Computed values

Within r2SCAN+D3(BJ)-ATM, the BaH4O2Br2 (001) surface (C2/c) (11.4 Å film) is found to have a calculated band gap of 5.17 eV.
Al4CdP4S (Cm) was studied in DFT-HSE06, where its calculated band gap equals 2.47 eV.
Within HISS, Y3Pd2Ga intermetallic (P4/mmm) is found to have a calculated band gap of 0.00 eV.
Within HSE12s, a (010) slab of iron gallium germanide (FeGaGe) (Fddd) (8.5 Å film) is found to have a calculated band gap of 0.00 eV.
Within DFT-HSE06, the (11-20) surface of TiSiC2 (R3m) (6.3 Å film) (remark: doubtful: the cells may differ in a second way, such as a distortion that only some of them made, so their differences needn't come from the stated change) is found to have a calculated band gap of 1.19 eV.
Within DFT-HSE06, the TaCaNO2 (100) surface (I4/mcm) (10.9 Å film) is found to have a calculated band gap of 2.85 eV. As measured, bulk TaCaNO2 (Pnma) has an optical gap of 2.48 eV (powder, 298 K, approximate absorption onset, UV-Vis reflectance).
the Zn2Cd3Se2Te3 (010) surface (Imm2) (8.7 Å film) was studied in DFT-HSE06, where its calculated band gap equals 2.00 eV.
Y2PtAg (P4/mmm) was studied in HSEsol, where its calculated band gap equals 0.00 eV.
A two-dimensional crystal of nickel vanadium fluoride (NiV2F12) (P-1) (1 layer) was studied in HISS, where its calculated band gap equals 4.07 eV.
Rh4PtGa5 intermetallic (P4/mmm) was studied in HSEsol, where its calculated band gap equals 0.00 eV.
the CoSb2-type IrN2 (010) surface (7.3 Å film) was studied in DFT-r2SCAN, where its calculated band gap equals 0.00 eV.
Within DFT-HSE06, a (10-10)-cut slab of GdPdAl intermetallic (about 12 Å thick, with Y for the outermost Gd) is found to have a calculated band gap of 0.00 eV.